DFT results

- KHg₂AlS₄(001) surface (space group I222), 12.7 Å thick: HSEsol+SOC ionisation energy 6.71 eV
- ZrGeSSe₃ (space group Cmc2₁), atomically thin sheet, 2-layer: HSE03 ionisation energy 5.36 eV
- Hf₄S₇Se (space group Cm), atomically thin sheet, 1L: HSE06+D3(BJ) ionisation energy 6.78 eV
- Sn4GeTe5 (space group I4), (110) surface, 13.9 Å film: LDA ionisation energy 4.78 eV
- CsCdInP2 (space group C2/m), (100) surface, 20.5 Å film: rev-vdW-DF2 ionisation energy 3.71 eV
- Ba₂YO₃F(100) surface (space group P4/nmm), 4.3 Å thick: HSE12s ionisation energy 4.84 eV
- AgTaO₃(101) surface (space group P4/mbm), 9.6 Å thick: HSEsol ionisation energy 7.22 eV
- SrLa₂SnO₆(001) surface (space group P2₁/c), 9.0 Å thick: N12-SX ionisation energy 5.77 eV
- ScBiO₄(001) surface (space group P2/c), 10.6 Å thick: HISS ionisation energy 8.68 eV
- 1T-SnSSe, atomically thin sheet, 3-layer: rev-vdW-DF2 (remark: doubtful) ionisation energy 6.55 eV
- Pb2CdSnSe4 (space group R3m), (11-20) surface, 4.2 Å film: r²SCAN ionisation energy 5.07 eV
- Ge₃Si₂C(112̄0) surface (space group P3m1), 3.7 Å thick: HSE06 ionisation energy 5.09 eV
- BaMg₂S₃(010) surface (space group Immm), 5.2 Å thick: PBEsol ionisation energy 5.39 eV
- WMoS₄ (space group Cmm2), atomically thin sheet, 2-layer: HSEsol ionisation energy 5.89 eV
- CsNa₂TaS₄(100) surface (space group I4̄2m), 7.2 Å thick: HSE06 ionisation energy 6.36 eV
- RbKSb2S4 (space group C2), (100) surface, 11.4 Å film: HISS ionisation energy 5.50 eV